First-principles data

- Pt2Ni3 [I4/mmm, No. 139], (110) face, 7.6 Å thick layer: HSE06 theoretical band-gap energy 0.0 eV
- ordered ZrBr1.5Cl0.5I2 [P1, No. 1]: r2SCAN+D3(BJ) theoretical band-gap energy 2.4 eV
- LaAu2GaSn [P4/nmm, No. 129]: HSE06 theoretical band-gap energy 0.0 eV
- Sr3Au2Sn2 [C2/m, No. 12]: optB88-vdW theoretical band-gap energy 0.0 eV